compound, method, remark, result
Na2O(111) (antifluorite type) covered by Co(0001), r2SCAN+rVV10, this method failed a lab check: a work of adhesion's change between two substrates, work of interfacial separation per unit area 0.620 J/m²; W_adh (upper limit 2 × metal surface energy) 0.621 J/m²; contact angle θ 139 °
In0.5625Ga0.4375As0.5P0.5–InP heterointerface on InP(110), HSE06 with spin–orbit coupling, -, conduction band offset of InP with respect to In0.5625Ga0.4375As0.5P0.5 0.161 eV; valence band offset of In0.5625Ga0.4375As0.5P0.5 with respect to InP 0.295 eV; theoretical band gap Eg of In0.5625Ga0.4375As0.5P0.5 0.928 eV; theoretical band gap Eg of InP 1.38 eV
trigonal La2O3(0001) covered by cubic AlP(111)A, r2SCAN+rVV10, -, interface separation energy 1.98 J/m²; shortest film–substrate distance 1.83 angstrom; interface dipole Δ 1.72 eV
Y/InP(001) contact, r²SCAN, -, specific interface energy γi -4.04 J/m²